compound  case  functional  remark  areal density of contacts from the film's Zr to the electrode's Ir [per nm²]  shortest length of contacts from the film's Zr to the electrode's Ir [Å]  mean length of contacts from the film's Zr to the electrode's Ir [Å]  areal density of contacts from the film's Hf to the electrode's Ir [per nm²]  shortest length of contacts from the film's Hf to the electrode's Ir [Å]  mean length of contacts from the film's Hf to the electrode's Ir [Å]
MFM capacitor at V = 0 (film: Pca21 Hf0.5Zr0.5O2 (001), both electrodes: IrO2 (100) with O termination)  8 cation planes thick, ordered alloy, rutile IrO2 strained to fit the film, abrupt single-domain model, polarization counted from cubic fluorite, with 1 O added for each outermost cation at its top interface, polarized away from the top interface, at the interface that the polarization points away from  r2SCAN+rVV10  not checked against measurements; the film became distorted at an interface; the film reconstructed here  5.0  3.29  3.36  3.8  3.39  3.58